DFT results

HSE06 gives Ir substituting for Co (site 3 of 3) in CoPd (P3m1) (16.7% Ir) (remark: doubtful: the run may have ended in a false, metastable or unconverged electronic or spin state) a density of states N(E) averaged over approximately EF ± 0.4 eV of 0.484 states/eV per atom, a spin polarization near EF of -49.06 %, a total magnetization of the cell of 13.22 μB and a maximum spin magnetic moment on a single atom of 2.353 μB.
HSE06 gives monoclinic ZrScIr3In2 (Pm, No. 6) a calculated VBM–CBM gap of 0.00 eV.
HSE06 gives a Hg substitutional on Tl (site 1 of 2) in rhombohedral RbTlBr3 (R-3, No. 148) (1 in every 6 substituted) (remark: doubtful: it includes the strain energy of another functional's geometry) a substitution energy E_sub of 1.19 eV.
PBEsol gives Sc substituting for Hf in Hf2TaNbGe2 (Immm) (1 in 10) a density of states N(E) averaged over approximately EF ± 0.4 eV of 0.528 states/eV per atom.
r2SCAN predicts that monoclinic Zn4P2SbAs5 (Cm, No. 8) has a mixing energy relative to Zn2PSb3 and Zn2PAs3 in the Cmc21 structure of -2.240 meV atom⁻¹.
PBEsol predicts that neutral Se on the Sn site (3-fold site) in rhombohedral Sn2Ge2SeTe3 (R3m, No. 160) (32-atom host supercell, chemical potentials taken from the elemental phases) has a ΔEf of 1.53 eV.
r2SCAN predicts that the (100) face of tetragonal AuSn5P4 (I4/mmm, No. 139) (7.8 Å slab) has a γ_surf of 0.50 J/m^2.
HSE06 predicts that neutral Ga on the P site (site 4 of 7) in monoclinic Ga5Al2P7 (Cm, No. 8) (42-atom host supercell, chemical potentials taken from the elemental phases) (remark: doubtful: it includes the strain energy of another functional's geometry) has a ΔEf of 3.55 eV.
PET-MAD-S 1.6+D3(BJ) (machine-learned potential) predicts that monoclinic Mg3ZnHgSTe4 (Cm, No. 8) has an incompressibility of 41 GPa.
OFR2 predicts that an As substitutional on N (site 3 of 5) in orthorhombic Hf3Zr3CN5 (Pmm2, No. 25) (1 in every 10 substituted) (remark: doubtful: it includes the strain energy of another functional's geometry) has a substitution energy E_sub of 4.66 eV.
HSE06+D3 gives triclinic Zr2S3OI4 (P1, No. 1) a mean nearest-neighbor distance dNN(O) of 1.699 Å.
r²SCAN+D3(BJ)-ATM gives O substituting for Cl in K3YCl6 (R-3) (1 in 24) a calculated energy of the lowest unoccupied state relative to the highest occupied state of 1.917 eV.
LDA gives the (100) face of tetragonal CaAg2Zn2 (I4/mmm, No. 139) (4.2 Å slab) (remark: doubtful) a density of states N(E) averaged over approximately EF ± 0.2 eV of 0.457 states/eV per atom.
HSE06 predicts that Mg7CuPb4 (Imm2) (middle pair) (remark: doubtful: it includes the strain energy of another functional's geometry) has a pair binding energy (negative = bound) of 0.129 eV.
HSE06 gives Cs substituting for K in K2HfH6 (P-62m) (1 in 12) a unit-cell parameter a of 6.406 Å, a unit-cell edge length c of 3.278 Å, an average bond length at the dopant site (9 nearest neighbors) of 2.834 Å and a per-atom volume change ΔV/V0 of 2.321 %.
r2SCAN predicts that a neutral Nb-on-Hf antisite in AlHfNbO6 (P42nm) (36-atom cell) has a total magnetization of the cell of 1 μB and a maximum spin magnetic moment on a single atom of 0.300 μB.
LDA predicts that SrZrSbAsO8 (Cm) has a volume per atom of 14.6 Å³/atom.
HISS gives monoclinic TaAs2 (C2/m, No. 12) a calculated energy of the lowest unoccupied state relative to the highest occupied state of 0.028 eV.
HISS+SOC predicts that a thin film exposing the (010) face of ScAlO3 (thickness t ≈ 8 Å (ordered-cell indices), In substitution at the outermost Sc sites) has a calculated smallest direct gap of 3.939 eV.
As measured, the (110) surface of InP (F-43m) has a surface energy of 0.86 J/m² (single crystal, (110) face, indentation bend fracture). LDA predicts that the (110) surface of zinc-blende InP (F-43m) (18.7 Å film) (remark: doubtful: it includes the strain energy of another functional's geometry) has a γ_surf of 0.78 J/m^2.
HSE06 predicts that the (010) face of monoclinic Bi3PS3 (P2_1/m, No. 11) (4.1 Å slab) has an IP of 5.56 eV.
HSE06 predicts that the (100) face of orthorhombic La3AlO (Cmcm, No. 63) (7.6 Å slab) (remark: doubtful: it includes the strain energy of another functional's geometry) has a γ_surf of 0.85 J/m^2.
PET-MAD-S 1.6 (machine-learned potential) predicts that triclinic B5P2AsBi2 (P1, No. 1) has a VRH shear modulus G of 101.9 GPa, a Hill-averaged Young's modulus of 238.8 GPa, a highest zone-center phonon frequency of the computed cell of 712.2 1/cm, a VRH Poisson's ratio of 0.171, a longitudinal acoustic velocity (polycrystalline average) of 6.182 km s⁻¹ and a speed of sound (shear waves, polycrystal) of 3.893 km s⁻¹.
SOGGA11 gives a neutral Mg-site vacancy in hexagonal ordered CaMg0.5Zn1.5 (P6_3/mmc, No. 194) (36 atoms per supercell) a density of states N(E) averaged over approximately EF ± 0.4 eV of 0.559 states/eV per atom.
r2SCAN predicts that a thin film exposing the (101) face of NbIr (t ≈ 9 Å, outermost Nb atoms replaced with Mn) has a work function φ of 4.47 eV.
r2SCAN gives neutral Sb on the Ga site (site 2 of 3) in monoclinic In2Ga3AsSb4 (Cm, No. 8) (30 atoms per supercell) (remark: doubtful) a total magnetization of the cell of 0.444 μB and a maximum spin magnetic moment on a single atom of 0.051 μB.
r2SCAN gives a neutral Si-site vacancy (next to 4 Ge) in monoclinic Ge4Si3C3 (Cm, No. 8) (30 atoms per supercell) a calculated energy of the lowest unoccupied state relative to the highest occupied state of 0.000 eV.
r2SCAN gives a neutral O-site vacancy (site 7 of 10) in triclinic TaNbV2O10 (P1, No. 1) (28-atom host supercell, chemical potentials taken from the elemental phases) a ΔEf of 1.65 eV.
OFR2 gives a neutral Sc-site vacancy (site 4 of 4) in monoclinic YSc4InN6 (Pm, No. 6) (24-atom host supercell, chemical potentials taken from the elemental phases) (remark: doubtful: it includes the strain energy of another functional's geometry) a ΔEf of 9.77 eV.
HSE06 gives a Cl substitutional on Te (site 1 of 2) in triclinic Sc6As2Te3Se (P-1, No. 2) (1 in every 9 substituted) a substitution energy E_sub of 0.25 eV.
PBEsol predicts that rhombohedral Mn2ZnC (R-3m, No. 166) has a density of states N(E) averaged over approximately EF ± 0.2 eV of 0.610 states/eV per atom, an average band velocity magnitude at EF of 2.375 10⁵ m/s, a spin polarization near EF of 9.27 %, a VRH shear modulus G of 81.83 GPa, a Hill-averaged Young's modulus of 210.4 GPa and an elastic constant C11 of 281.5 GPa.
PBEsol gives a thin film exposing the (100) face of Fe5Pt5Pd2 (thickness t ≈ 12 Å (ordered-cell indices), Co substitution at the outermost Fe sites) a density of states N(E) averaged over approximately EF ± 0.2 eV of 0.861 states/eV per atom, a spin polarization near EF of -38.06 % and a maximum spin magnetic moment on a single atom of 3.131 μB.